DFT results

Q: What does r²SCAN give for a Schottky pair in CsCl-type CsBr (remark: not checked against measurements)?
A: The formation energy for non-interacting defects with full formal charges is 1.33 eV.